DFT results

* a single Co adatom on two layers of pseudomorphic Nb on Ta(110): r2SCAN+rVV10 (remark: functionals disagree on its spin; the added element's arrangement is assumed) nearest Nb neighbor distance at the minimum-energy binding site 2.47 Å, height above the topmost atom of the clean surface at the most stable adsorption site 1.75 Å, net Bader charge at the lowest-energy adsorption site -0.52 e, magnitude of the adatom's Hirshfeld magnetic moment (spin only) at the lowest-energy site 1.80 μ_B